[r²SCAN+rVV10] glassy germanium-antimony-tellurium-selenium (14 at.% Ge, 16 at.% Sb, 17 at.% Te and 53 at.% Se) (remark: a learned potential made the glass; this method failed its lab check; its conductivities tend to be low): κAF at 600 K = 0.138 W m-1 K-1